First-principles data

Calculations on the reaction H2* → 2 H* on Si-terminated Mo3Si(110) precovered with 17.7 H per nm² (slab cell with a surface area of 1.35 nm²) with r2SCAN+rVV10//rev-vdW-DF2 (remark: the same calculation in rev-vdW-DF2 missed its lab check on clean surfaces' barriers; the layer rearranges into a higher form than its reference, and a lower one may exist; an adsorbed state may be short-lived; the search may have missed a lower arrangement of the layer) yield a reverse activation barrier from the separately adsorbed products of 0.30 eV.

Calculations on the step SiH₄* + Cl* → SiH₃* + HCl* on Si-terminated NiSi₂(111) at a pre-existing Cl coverage of 9.5 per nm² (slab cell with a surface area of 1.15 nm²) with rev-vdW-DF2 (remark: this method missed its lab check on clean surfaces' barriers; the surface itself rearranges; the layer rearranges into a higher form than its reference, and a lower one may exist; the barrier may be too high, as the path starts above the reactants' lowest state) yield a reverse activation barrier from the separately adsorbed products of 2.26 eV.

With r2SCAN+rVV10//rev-vdW-DF2, we obtain for the reaction Si3H8* → SiH3SiH2SiH2* + H* on Si-terminated tetragonal MoSi2(112) precovered with 1.8 C6H6 per nm² (1.65 nm² cell) (remark: the same calculation in rev-vdW-DF2 missed its lab check on clean surfaces' barriers; an adsorbed state may be short-lived) a reverse activation barrier from the separately adsorbed products of 1.49 eV.

Calculations on the surface step SiH₃CH₃* → CH₃* + SiH₃* on NiSi(111), nickel/silicon-terminated, precovered by 0.6 iPr-dad per nm² (1.54 nm² cell, iPr-dad: 1,4-diisopropyl-1,4-diazabutadiene) with rev-vdW-DF2 (remark: this method missed its lab check on clean surfaces' barriers; a lower path, on which other bonds change too, may exist) yield a reverse activation barrier from the separately adsorbed products of 2.92 eV and an energy of the transition state relative to the gas-phase reactant of 1.33 eV.

Calculations on the reaction SiH3Cl* → SiH2Cl* + H* on Si-terminated TaSi2(10-12) precovered with 7.9 CH3 per nm² (1.53 nm² cell) with r2SCAN+rVV10//rev-vdW-DF2 (remark: the same calculation in rev-vdW-DF2 missed its lab check on clean surfaces' barriers; the surface itself rearranges; the layer has a lower arrangement that the search missed) yield a reverse activation barrier from the separately adsorbed products of 1.26 eV.

Calculations on Rh(PF₃)_ad → Rh_ad + PF₃_ad on P/Rh(111) (6.0 preadsorbed P atoms/nm²) (slab cell with a surface area of 1.01 nm²) with optB88-vdW//rev-vdW-DF2 (remark: the same calculation in rev-vdW-DF2 missed its lab check on clean surfaces' barriers; the surface itself rearranges; the barrier may be too high, as the path starts above the reactants' lowest state) yield a reverse activation barrier from the separately adsorbed products of 0.89 eV.

Calculations on the reaction H2* → 2 H* on Al-terminated θ-CuAl2(001) precovered with 21.9 H per nm² (slab cell with a surface area of 1.46 nm²) with r2SCAN+rVV10//rev-vdW-DF2 (remark: the same calculation in rev-vdW-DF2 missed its lab check on clean surfaces' barriers; the surface itself rearranges; the layer rearranges into a higher form than its reference, and a lower one may exist) yield a reverse activation barrier from the separately adsorbed products of 0.83 eV, an energy of the transition state relative to the gas-phase reactant of 1.08 eV and an energy of the transition state less that on the clean surface, both relative to the gas of 0.57 eV.

With r2SCAN+rVV10//rev-vdW-DF2, we obtain for CH₃CH₂I* dissociation to CH₂CH₂I* + H* on CH₂CHCHCH₂/Ru(0001) with 2.0 CH₂CHCHCH₂ species/nm² (slab cell with a surface area of 1.02 nm²) (remark: the same calculation in rev-vdW-DF2 missed its lab check on clean surfaces' barriers; an adsorbed state may be short-lived; the saddle is mainly another motion than the bond's breaking; further bonds break past the saddle; the top lies below the separated reactants or products) a reverse activation barrier from the separately adsorbed products of -0.03 eV.